Simulation summary

formula	space group	case	method	remark	result
Si(SiH3)(OH)2-SiH3 + HO2⁻ reaction in water (Si–Si bond oxidation, silicon cluster model)	-	1 M etchant solution, multistep oxidation mechanism, no additional H₂O modeled explicitly	LC-ωPBE-D3(BJ)/SMD//B3LYP-D4	this method missed its lab check; with so few waters the barrier may be far off	Gibbs energy barrier at 25 °C (largest rise from the reactants or any minimum reached first) 30.4 kJ/mol; log10 of the Eyring rate per bond in s⁻¹ (25 °C, 1 mol/L of etchant) 7.5
ditantalum silicide (Ta2Si)	I4/mcm, no. 140	unsupported Ø 0.64 nm nanowire with [001] axial orientation, made, 10 atoms/cell, cell formula Ta6Si4, 300 K, I ∥ wire axis	PBEsol + non-self-consistent spin-orbit coupling on rescaled r2SCAN geometries	not checked against measurements; functionals differ widely on its moments; very sensitive to the Fermi level; run without spin, though it may be magnetic	ballistic conductance (Fermi level shifted by -0.2 eV) 0.896 G₀; ballistic conductance (Fermi level shifted by -0.1 eV) 1.85 G₀; ballistic conductance (Fermi level shifted by +0.1 eV) 1.01 G₀; ballistic conductance (Fermi level shifted by +0.2 eV) 1.15 G₀
amorphous Ga-Zn-O with Ga:Zn = 1:1	-	Ga atom (bonded to 4 O at 1.80 to 1.91 Å), undefected host, quenched structure no. 3	LAK on r2SCAN geometries	such values missed their lab check; a learned potential made the glass; the sign means little, as η is near 1	quadrupole coupling C_Q of ⁷¹Ga 14.8 MHz
V_P near the interface of a HfO2 layer on the In-terminated InP(001) surface	-	2.0 Å into the InP from interface 2, the lower cation-terminated (001) face of InP against HfO2, at a site bonded to 4 In, Fermi level at the VBM of InP, against black P	HISS	one site in one model; includes a wider rearrangement of the stack; not converged with the cell's size; not checked against measurements	formation energy (charge -4) 10.96 eV
magnesium difluoride (MgF2)	P42/mnm, no. 136	rutile-type lattice, shear plane (010), shear direction [001], with relaxation of all other stresses	r2SCAN meta-GGA	-	strain normal to the plane (at 1.4% shear strain) 0.0 %; strain normal to the plane (at 3.5% shear strain) 0.1 %; strain normal to the plane (at 7% shear strain) 0.3 %; strain normal to the plane (at 10.5% shear strain) 0.6 %; strain normal to the plane (at 14% shear strain) 1.0 %; strain normal to the plane (at 17.5% shear strain) 1.4 %
monoclinic hafnium(IV) oxide	P21/c, no. 14	F interstitial next to Ba at the Hf position, charge 0, spin 1/2, about C1 symmetry, nucleus: Ba with 1 F at 2.40 Å and 7 O at 2.41 to 2.70 Å, part of the defect, 2.43 Å from the atom with the most spin	HSE06 hybrid DFT	a lower, rearranged state exists	quadrupole coupling eQVzz/h of ¹³⁷Ba 96.3 MHz; field-gradient asymmetry η 0.79; net spin on the atom (in its Voronoi cell) 0.035 electrons; net s spin on the atom (in its PAW sphere) 0.002 electrons; net p spin on the atom (in its PAW sphere) 0.030 electrons; net d spin on the atom (in its PAW sphere) 0.005 electrons
a-SiBCN containing 8 at.% H (Si28B24N54C8H10 cell)	-	reaction B-C + HBr → B-Br + H-C of one molecule with one B-C bond, minimum over the sampled bonds of this type	rev-vdW-DF2 on r2SCAN+rVV10 geometries	the same calculation in r2SCAN+rVV10 missed its lab check on reaction energies; the glass is a bond-switching model; this glass's gap and easiest reactions may be those of defects	reaction energy (from the free gas and the empty glass, negative if favourable) -1.22 eV
the reaction NH3* → NH2* + H* on Ru(10-15) precovered with 1.8 acac per nm²	-	1.69 nm² cell, acac: acetylacetonate	RPBE//rev-vdW-DF2	the clean surface's cell may differ in width	energy of the transition state less that on the clean surface, both relative to the gas 0.32 eV
WS2 monolayer on a polar α-In2Se3 monolayer	-	√7×√7 on 2×2 cells, rotated by 19°, the polar layer strained to fit, the polar layer's dipole away from WS2, which lies on its sixfold side	HSE06 on r2SCAN+rVV10 geometries	not checked against measurements	valence band maximum relative to the vacuum above (at K in the supercell's folded zone) -6.123 eV; share of the valence band maximum on layer 1 from the bottom 0.00 %; share of the valence band maximum on layer 2 from the bottom 100 %; conduction band minimum relative to the vacuum above (at Γ in the supercell's folded zone) -5.585 eV; share of the conduction band minimum on layer 1 from the bottom 88 %; share of the conduction band minimum on layer 2 from the bottom 12 %
decomposition of MoO2NBr* to MoO2Br* + N* on the Mo/N-terminated (001) surface of β-Mo2N	-	-	RPBE//rev-vdW-DF2	this method puts whole depositions too far uphill	reaction energy (each species adsorbed separately) -0.22 eV
carborundum (SiC)	P63mc, no. 186	In substituting for Si at an a-type threading edge dislocation (TED), 4H stacking, [0001] line with b = 1/3⟨11-20⟩, glide on (1-100), lowest-energy reconstruction found for the core, single defect per 10.1 Å length of dislocation	r2SCAN meta-GGA	not checked against measurements	transition level above the bulk valence band (0/-1, at the core) 1.02 eV; transition level above the bulk valence band (0/-1, in the bulk) 0.19 eV
amorphous In-Zn-O with In:Zn = 1:1	-	O atom (bonded to 3 In and 1 Zn; 3.00 Å from the defect) at an O vacancy (charge +2; the missing O was bonded to 2 In and 2 Zn; nearest metals Zn at 2.1 Å, In at 2.3 Å, Zn at 2.5 Å, In at 3.0 Å and In at 3.6 Å)	r2SCAN meta-GGA	such values missed their lab check; a learned potential made the glass; includes a lasting rearrangement of the glass; the sign means little, as η is near 1	quadrupole coupling C_Q of ¹⁷O 3.38 MHz; field-gradient asymmetry η 0.97
monoclinic zirconium(IV) oxide	P21/c, no. 14	Ir at the Zr position, total magnetic moment 1 μB for q = -4 and 0 μB for q = -5	DD-r2SCAN	it has rearranged away from the named sites; one charge is never the lowest (negative U)	mass-weighted displacement ΔQ between the charge states (-4/-5) 3.44 amu^½ Å; largest displacement of an atom between the charge states (-4/-5) 0.16 Å
[CH3][N]1[SiH]2[N]([CH3])[C]12[CH3] adsorbed on Ni(111)	-	-	RPBE//rev-vdW-DF2	the same calculation in rev-vdW-DF2 missed its lab check; some starts fell apart, so it may be short-lived	adsorption energy (negative if bound) -2.44 eV; formation energy (against CH4(g), NH3(g), SiH4(g) and H2(g)) 3.85 eV
α-aluminum(III) oxide	-	Mg at the Al position next to Ga at the Al position, charge -1, atom: Ga with 6 O at 1.87 to 2.10 Å, part of the defect	HSE06 ΔSCF on r2SCAN geometries	such values missed their lab check, which had only other elements	core-level Ga 2p binding-energy shift (relative to Ga on Al's site at charge 0) -0.50 eV
β-Ga2O3	C2/m	S on O's site next to a vacancy of Ga, on the Ga site with 4 O neighbours at a mean 1.84 Å and the O site with 3 Ga neighbours at a mean 1.91 Å, net spin 0 μB at charge -1 and 1 μB at charge -2, in a metastable form at charge -1	HISS	the same atoms are lower as another defect; a lower electronic state was found; one charge is never the lowest (negative U); one vibration describes it poorly; the host also self-traps holes; such barriers missed their lab check, and real ones can be far lower	classical capture barrier from the configuration-coordinate curves (hole capture at charge -2) 0.23 eV
AlFI2 adsorbed on Al-terminated D023-ZrAl3(110)	-	-	r2SCAN+rVV10//rev-vdW-DF2	the same calculation in rev-vdW-DF2 missed its lab check on binding energies	harmonic free energy of adsorption at 10 Pa (200 °C) -1.40 eV; harmonic free energy of adsorption at 10 Pa (300 °C) -1.13 eV; harmonic free energy of adsorption at 10 Pa (400 °C) -0.86 eV
the second transition state in the aqueous cleavage of the Ga-O bond of Ga(OH)2(H2O)-OIn(OH)2(H2O) (a cluster model of an oxide of In, Ga, Zn or Sn, such as IGZO or ITO) by H3PO4	-	3 further explicit waters, etchant at 1 mol/L, a path on which the metal first binds the new group; at this point: Ga-O breaks	B3LYP-D4/C-PCM	-	magnitude of the imaginary frequency 44 cm-1
O/Ir(111) at θ = 1/4 ML, fcc hollow sites, (2×2)	-	band of the antisymmetric Ir-O stretch of O bonded to two Ir and Ru (one mode per cell) at the reacting site after the step RuCp2 → Ru(C5H5)* + C5H5*, 1.0 nm² surface cell	DFT (PBEsol)	not checked against measurements; the product may have lower forms	infrared intensity (per cell, field normal to the surface) 0.0 km/mol
gas-phase reaction BH2N(C(CH3)(NCH3))(CH3) → BHN(C(CH3)(NCH3))(CH3) + H	-	-	a collision-limit estimate on ωB97M(2)//PBE0-D3(BJ) with Lindemann falloff	not checked against measurements	log10 of an upper bound on the rate constant in s⁻¹ (300 °C, in 100 Pa of N2) -15.6
Ge(100)-p(2×2) with tilted dimers and no adsorbates	-	reaction SiCl4 → SiCl3* + Cl* (dissociative adsorption), 1.28 nm² supercell	HSE06-D3(BJ)//r2SCAN+rVV10	not checked against measurements	adsorption energy before reaction (negative if bound) -0.63 eV; reaction energy (from the separated reactants to the product) -1.77 eV; reaction energy (from the separated reactants to the product, at the best site found) -2.00 eV
α-AlF3(01-12) at its fivefold site	-	ligand transfer F* + CCl4 → Cl* + CFCl3, which hands Cl to a top Al atom (originally bonded to 5 F), 1.92 nm² cell	rev-vdW-DF2//r2SCAN+rVV10	not checked against measurements	adsorption energy before reaction (negative if bound) -0.51 eV; reaction energy (from the separated reactants to the adsorbed products, before desorption) 0.08 eV
reaction Cu(dmap)2* → Cu(CH3N(CH3)CH2CH(CH2)O)(dmap)* + H* on Al-terminated θ-CuAl2(001)	-	dmap: 1-dimethylamino-2-propoxide	harmonic transition-state theory on optB88-vdW//rev-vdW-DF2	the same calculation in rev-vdW-DF2 missed its lab check on barriers; a bond is so stretched that an adsorbate may be little more than its pieces	log10 of the forward rate constant in s⁻¹ (200 °C) -4.5; log10 of the forward rate constant in s⁻¹ (300 °C) -1.4; log10 of the forward rate constant in s⁻¹ (400 °C) 0.8
niobium trialuminide (NbAl3)	I4/mmm, no. 139	D0₂₂, ideal tension in [101], relaxed transverse and shear stresses	r2SCAN meta-GGA	-	transverse strain (along [010], at 1% tensile strain) -0.2 %; transverse strain (along [010], at 2.5% tensile strain) -0.5 %; transverse strain (along [010], at 5% tensile strain) -1.0 %; transverse strain (along [010], at 7.5% tensile strain) -1.5 %; transverse strain (along [010], at 10% tensile strain) -2.1 %; transverse strain (along [010], at 12.5% tensile strain) -2.7 %
chlorine incorporated in place of oxygen in an amorphous In-Ga-O network (In-to-Ga ratio of 1 to 5)	-	in place of an O atom that had three Ga neighbors at 1.83, 1.95 and 1.95 Å, Fermi level at the bottom of the conduction band, with 1/2 Cl2 and 1/2 O2 as references	HISS	a learned potential made the glass; not checked against measurements; one site in one model; includes a lasting rearrangement of the glass	formation energy (charge +1) 2.33 eV
cristobalite-like GeSe2	I-42d	interstitial Fe	DD-RSH-CAM	this charge state isn't settled	distance from the Fe atom to its nearest neighbour, Se (charge +2) 2.55 Å; distance from the Fe atom to its nearest neighbour, Se (charge 0) 2.48 Å; distance from the Fe atom to its nearest neighbour, Se (charge -2) 2.45 Å; distance from the Fe atom to its nearest neighbour, Se (charge -4) 2.45 Å
elemental rhodium (Rh)	Fm-3m, no. 225	unsupported Ø 0.98 nm nanowire with [100] axial orientation, made, periodic cell containing 21 atoms	RPBE on rescaled r2SCAN geometries	functionals differ widely on its moments	density of states at the Fermi level 1.91 states/(eV atom)
zinc-blende aluminium arsenide	F-43m, no. 216	Ti at the Al position, ground-state structure at each charge state q	HSE06 hybrid DFT	not checked against measurements	relaxation volume (charge -1, Fermi level at the valence band top) 9.4 Å³; relaxation volume (charge -1, Fermi level at the conduction band bottom) 12.8 Å³; slope of the formation energy with tensile biaxial strain in the (001) plane (charge -1, Fermi level at the valence band top) -46 meV/%; slope of the formation energy with tensile strain under uniaxial stress along [110] (charge -1, Fermi level at the valence band top) -23 meV/%
amorphous Si2N2O surface with NH2, OH and NH densities of 1.7, 3.4 and 3.4 nm⁻², respectively	-	Hf atom (bonded to 4 I, and to O of the surface) of intact adsorbed HfI4, coverage 0.85 × 10¹⁴ cm⁻²	r2SCAN ΔSCF on r2SCAN+rVV10 geometries	not checked against measurements; one small patch, and a learned potential made the glass; the surface is metastable, as it has a lower form; a bond of the surface opens; less sure for a transition metal in a compound	core-level Hf 4f7/2 binding-energy shift (relative to Hf bonded to 4 I in gaseous HfI4) -2.21 eV; initial-state part of the Hf 4f7/2 shift (relative to Hf bonded to 4 I in gaseous HfI4) -1.48 eV; final-state (screening) part of the Hf 4f7/2 shift (relative to Hf bonded to 4 I in gaseous HfI4) -0.73 eV
ALD surface step HCOOH* + Cl* → HCOO* + HCl* on Mo(321) with 7.2 nm⁻² of preadsorbed Cl	-	supercell area of 1.11 nm²	harmonic transition-state theory on optB88-vdW//rev-vdW-DF2	the same calculation in rev-vdW-DF2 missed its lab check on clean surfaces' barriers; the barrier may be too high, as the path starts above the reactants' lowest state; the layer rearranges into a higher form than its reference, and a lower one may exist	log10 of the backward rate constant in s⁻¹ (300 °C, per site at unit coverages) 6.0
pristine Pt(111) surface	-	reaction Pt(MeCp)Me3 → C9H15Pt* + H* (dissociative adsorption), 1.07 nm² supercell	transition-state theory on r2SCAN+rVV10	this method missed its lab check on barriers; a more strongly bound state lies off this path; its electronic state is in doubt	log10 of the rate constant of crossing the barrier in s⁻¹ (from the adsorbed state, 100 °C) 4.6; log10 of the rate constant of crossing the barrier in s⁻¹ (from the adsorbed state, 200 °C) 6.3; log10 of the rate constant of crossing the barrier in s⁻¹ (from the adsorbed state, 300 °C) 7.4; log10 of the rate constant of crossing the barrier in s⁻¹ (from the adsorbed state, 400 °C) 8.2
β-Si3N4(0001) with 6.0 NH2 and 6.0 NH per nm²	-	band of the twist of NH2 bonded to Hf and Si (mixed with the wag of NH2 bonded to Hf and Si; 2 modes per cell) at the reacting site before the step N-H* + N-HfCl3* → (N)2HfCl2* + HCl (earlier: HfCl4 binds at N-H and loses Cl as HCl), 1.5 nm² cell	rev-vdW-DF2	such values missed their lab check in r2SCAN+rVV10	harmonic wavenumber (intensity-weighted mean) 953 cm-1